Calculated properties

hydroxylated monoclinic HfO2(-111), with 2.3 terminal OH and 2.3 bridging OH per nm², band of the bend of OH bonded to two Hf (the 4th highest in wavenumber of 5 such; one mode per cell) at the reacting site before the step O-H* + RuCp2 → O-Ru(C5H5)* + CpH, 1.3 nm² cell | rev-vdW-DF2 (remark: not checked against measurements) | IR intensity per cell with the field normal to the surface: 61 km/mol
bare a-InGaZnO4, band of the antisymmetric Zn-O stretch of O bonded to Al and two Zn (one mode per cell) at the reacting site after the step AlMe2* → AlMe* + Me* (earlier: AlMe3 monomer dissociates at its bond to Me), cell covering 1.2 square nanometres | rev-vdW-DF2 (remark: not checked against measurements; one small patch, and a learned potential made the glass; the product may have lower forms) | IR intensity per cell with the field normal to the surface: 1.0 km/mol
Q³ α-cristobalite SiO2(101) surface (4.9 SiOH nm⁻²), band of the Si-O stretch of OH bonded to Ru and Si (one mode per cell) at the reacting site after the step O-H* + Ru(EtCp)(dmpd) → O-Ru(EtCp)* + Hdmpd (dmpd = 2,4-dimethylpentadienyl), cell covering 1.6 square nanometres | PBEsol (remark: not checked against measurements; the product may have lower forms; rough, from few k-points) | in-plane IR intensity per cell (x + y): 98 km/mol
OH/H-terminated Si(100)-(2×1) (one of each per dimer, all OH on the same side of the dimer row), band of the Si-O stretch of OH bonded to Hf and Si (one mode per cell) at the reacting site before the step O-H* + O-HfCl3* → (O)2HfCl2* + HCl (earlier: HfCl4 binds at O-H and loses Cl as HCl), cell covering 1.2 square nanometres | r²SCAN+rVV10 (remark: not checked against measurements) | IR intensity per cell with the field normal to the surface: 32 km/mol
bare AlN(10-10), band of the antisymmetric Al-N stretch of N bonded to three Al and Si (mixed with the Si-C stretch of CH3 bonded to Al and Si; the lower in wavenumber of 2 such; one mode per cell) at the reacting site after the step SiMe3(NMe2) → SiMe3* + NMe2*, 0.9 nm² cell | PBEsol (remark: not checked against measurements; the product may have lower forms; rough, from few k-points) | in-plane IR intensity per cell (x + y): 270 km/mol
hydroxylated α-Al2O3(0001), with 15.3 bridging OH per nm², band of the O-H stretch of OH bonded to two Al (the higher in wavenumber of 2 such; 2 modes per cell) at the reacting site before the step O-H* + RuCp2 → O-Ru(C5H5)* + CpH, 1.4 nm² cell | PBEsol (remark: not checked against measurements) | IR intensity per cell with the field normal to the surface: 23 km/mol
adsorbate-free Mo(110), band of the Al-C stretch of CH3 bonded to Al and Mo (mixed with the Mo-C stretch of CH3 bonded to Al and Mo; one mode per cell) at the reacting site after the step AlHMe2 → AlMe2* + H*, cell covering 1.1 square nanometres | PBEsol (remark: not checked against measurements; the product may have lower forms) | IR intensity per cell with the field normal to the surface: 3.7 km/mol
Ir(111), with a quarter layer of O in fcc hollows (2×2), band of the antisymmetric Ir-O stretch of O bonded to two Ir and Ru (one mode per cell) at the reacting site after the step RuCp2 → Ru(C5H5)* + C5H5*, 1.0 nm² cell | r²SCAN+rVV10 (remark: not checked against measurements; the product may have lower forms) | IR intensity per cell with the field normal to the surface: 0.0 km/mol
adsorbate-free Ru(0001), band of the symmetric N-H stretch of NH2 bonded to two Ru (one mode per cell) at the reacting site after the step NH3 → NH2* + H* (NH3 dissociates at a bond to H), cell covering 1.0 square nanometres | r²SCAN+rVV10 (remark: not checked against measurements; the product may have lower forms) | IR intensity per cell with the field normal to the surface: 1.5 km/mol
adsorbate-free Al(111), band of the antisymmetric N-C stretch of CH3 bonded to N (mixed with the rock of CH3 bonded to N; the higher in wavenumber of 2 such; one mode per cell) at the reacting site before the step SiMe3* → SiMe2* + Me* (earlier: SiMe3(NMe2) dissociates at its bond to NMe2), cell covering 1.1 square nanometres | r²SCAN+rVV10 (remark: not checked against measurements) | IR intensity per cell with the field normal to the surface: 0.0 km/mol
4H-SiC(11-20) surface with all other sites capped by H, band of the Si-H stretch of SiH bonded to three C (the higher in wavenumber of 2 such; 2 modes per cell) beside the reacting site before the step SiH4(g) → SiH3* + H* (at two bonded surface atoms (bare Si and bare C)), cell covering 1.1 square nanometres | PBEsol (remark: not checked against measurements; rough, from few k-points) | in-plane IR intensity per cell (x + y): 140 km/mol
pristine GaN(10-10), band of the antisymmetric N-C stretch of CH3 bonded to N (one mode per cell) at the reacting site after the step SiMe3(NMe2) → SiMe3* + NMe2*, cell covering 1.0 square nanometres | r²SCAN+rVV10 (remark: not checked against measurements; the product may have lower forms) | IR intensity per cell with the field normal to the surface: 0.0 km/mol
Ge(100)-(2×1), with one OH and one H on each dimer, and every OH on the same side of the row, band of the skeletal bend at Mo bonded to Cl and three O (the higher in wavenumber of 2 such; one mode per cell) at the reacting site after the step O-H* + MoO2Cl2 → O-MoO2Cl* + HCl, 1.3 nm² cell | PBEsol (remark: not checked against measurements; the product may have lower forms; rough, from few k-points) | in-plane IR intensity per cell (x + y): 5.7 km/mol
Si0.5Ge0.5(100) with OH at each dimer's Si site and H at its Ge site, arranged on alternate sides of the dimer row, band of the antisymmetric deformation of CH3 bonded to N (12 modes per cell) at the reacting site after the step O-H* + Hf(NMe2)4 → O-Hf(NMe2)3* + HNMe2, cell covering 1.2 square nanometres | PBEsol (remark: not checked against measurements; one random arrangement of the alloy; the product may have lower forms; rough, from few k-points) | in-plane IR intensity per cell (x + y): 77 km/mol
clean Si0.25Ge0.75(001) with the 2×1 reconstruction, band of the Ge-H stretch of GeH3 bonded to Si (one mode per cell) at the reacting site after the step GeH4(g) → GeH3* + H* (at the two atoms of one dimer (bare Si and bare Si)), cell covering 2.5 square nanometres | r²SCAN+rVV10 (remark: not checked against measurements; the product may have lower forms) | IR intensity per cell with the field normal to the surface: 26 km/mol